{"compound": "breakup of the loosely bound anionic complex NH2Cl⁻ into free H⁻ and neutral NHCl in vacuum", "method": "ωB97M-V//ωB97X-D3(BJ)", "remark": "not checked against measurements", "D(0 K) [eV]": 4.54}
{"compound": "gas-phase dissociation GaMeEt⁺ → GaMe + C2H5⁺", "method": "ωB97M-V//ωB97X-D3(BJ)", "remark": "not checked against measurements", "D(0 K) [eV]": 3.33}